Simulation summary

aqueous cleavage of the In-O bond of [In(OH)3-OSi(OH)3]⁻ (a cluster model of a silicate of In) by H2O2 (keeping its O-O bond), 3 further explicit waters, etchant at 1 mol/L, a path on which the metal first binds the new group; r2SCAN-D4/SMD//B3LYP-D4 (remark: this method missed its lab check; includes the metal's uptake of water; the metal may hold too few waters; forms with a further bridge, which can be much lower, were left out); Gibbs energy change ΔG for forming the prereaction complex from the separated reactants at 25 °C -19.0 kJ/mol; Gibbs free energy of the first transition state (In-O bond formation) relative to the separated reactants at 25 °C -8.0 kJ/mol; Gibbs free energy of the first intermediate (bond intact, new non-water ligand on the metal) relative to the separated reactants at 25 °C -14.2 kJ/mol; relative Gibbs energy of TS2 (2 H transfers, 25 °C, separated reactants = 0) 1.9 kJ/mol; ΔG(IM2) relative to isolated reactants (bond unbroken, new metal-bound group other than H₂O, T = 25 °C) 3.8 kJ/mol; ΔG(TS3, In–O cleavage) vs. separated reactants at 25 °C 12.4 kJ/mol
the gas-phase dissociative ionization e⁻ + Ti(allyl)Cl3 → TiCl3 + allyl⁺ + 2 e⁻; PBE0-D3(BJ)//ωB97X-D3(BJ) (remark: not checked against measurements); thermochemical threshold at 0 K 9.91 eV
gaseous GaF(CH3)2; rev-vdW-DF2//r2SCAN+rVV10 (remark: only r2SCAN+rVV10 has a lab check's verdict); association energy of two monomers per dimer, negative if bound -1.49 eV
As dangling bond (backed by one As, one Ga and one In) with added Cl near the interface of Al2O3 on As-terminated In0.5Ga0.5As(001), 0.9 Å into the In0.5Ga0.5As from interface 1, the upper As-terminated (001) face of In0.5Ga0.5As against Al2O3; HSE06 hybrid DFT (remark: one site in one model; the passivant doesn't stay bonded at the defect; the defect moves or rebonds away from this site; this method missed its lab check); isotropic As-75 hyperfine coupling constant of the atom with the largest spin density, charge state -1 60.5 MHz
the gas-phase ion-pair formation e⁻ + ZrBr2 → ZrBr⁺ + Br⁻ + e⁻; PBE0-D3(BJ)//ωB97X-D3(BJ) (remark: not checked against measurements); thermochemical threshold at 0 K 7.93 eV
gas-phase reaction TiF4(OMe2) → TiF4 + Me2O; PBE0-D3(BJ) (remark: not checked against measurements); reaction enthalpy for bond cleavage at 298 K 54.0 kJ/mol; reaction entropy ΔS$_r$ (298 K, 1 bar) 144 J/(mol K)
polar orthorhombic (Pca21) ZrO$_2$ with Ta on 12.5% of the cation sites and N on 6.25% of the anion sites, stress-free, one quasi-random Zr28Ta4O60N4 cell, single domain, axis 1 the long one and 3 along the polarization as counted from fluorite; DFT (PBEsol) (remark: not checked against measurements); piezoelectric modulus e$_{33}$ -1.34 C/m2; piezoelectric modulus e$_{31}$ -1.80 C/m2; piezoelectric modulus e$_{32}$ -1.79 C/m2; piezoelectric modulus e$_{15}$ -0.36 C/m2; piezoelectric modulus e$_{24}$ 0.84 C/m2
amorphous Si$_3$N$_4$ film surface with NH$_2$ and NH site densities of 4.3 and 4.3 nm⁻², respectively, reaction N-H* + Ru(EtCp)2 → N-Ru(EtCp)* + EtCpH (Ru(EtCp)2 = bis(ethylcyclopentadienyl)ruthenium), 1.16 nm² cell; r2SCAN+rVV10 (remark: not checked against measurements; its edge-sharing tetrahedra may be unusually reactive; one patch of a glass that a learned potential made; the slab has a lower form); ΔE$_{rxn}$ (separated reactants → adsorbed products) 1.08 eV; E(separated products) − E(separated reactants) 1.74 eV; product desorption energy 0.66 eV
thermal ALD of Ni2Si on Ni-terminated δ-Ni2Si(100) (axes b < a < c) from Ni(dmap)2, then SiH4, then H2, doses: 10 Pa for 2 s then 100 Pa for 10 s then 100 Pa for 10 s, with 5 s purges, dmap: 1-dimethylamino-2-propoxide; a mean-field microkinetic model on optB88-vdW//rev-vdW-DF2 (worse than guessing on published processes) (remark: this model missed its lab check; growth from the precursor alone may be false; the model has no sink for the precursor's carbon, so any that stays limits growth; saturation is unsure, as dense layers rebuild the surface; self-limited growth, off the film's composition); net Ni deposition per ALD cycle at 200 °C 6.6 atoms/nm²; net Si deposition per ALD cycle at 200 °C 13 atoms/nm²
4H-silicon carbide, substitutional Mg on the Si site paired with substitutional Mg on the Si site (Mg$_{\mathrm{Si}}$–Mg$_{\mathrm{Si}}$), 4H polytype, charge -1, C1 but nearly Cs symmetry, local vibrational mode: the 3rd highest of 3, mostly of atoms other than the defect's Mg, in a phonon gap; HSE06 at r2SCAN's lattice (remark: its lab check passed, but had no case like this; the ground state's spin is unsure); ν$_{harm}$ 639 cm^-1
IGZO (InGaZnO$_4$) (space group #10), Zn-site vacancy paired with a Ga antisite on the Zn site (V$_{\mathrm{Zn}}$–Ga$_{\mathrm{Zn}}$), Ga and Zn ordered in rows, charge 0, spin 1/2, about Cs symmetry, nucleus: O with 1 Zn at 2.02 Å and 3 In at 2.15 to 2.19 Å, 2.71 Å from the atom with the most spin; DD-PBE0 on HSE06 geometries (remark: this charge is never the stable one); isotropic ¹⁷O hyperfine constant A$_{iso}$ -3.80 MHz; uniaxial hyperfine constant b of the oxygen-17 nucleus (A∥ = a + 2b) -10.6 MHz; site spin magnetisation (Voronoi-cell integration) 0.057 electrons
bismuth interstitial in methylated silica glass (SiCOH) with two methyls per three silicon atoms, charge +1, Fermi level at mid-gap, mean over cells' lowest sites; HSE06 on r2SCAN geometries (remark: not checked against measurements; the glass is a bond-switching model); formation energy with μ_Bi set to the energy of an isolated Bi atom 0.45 eV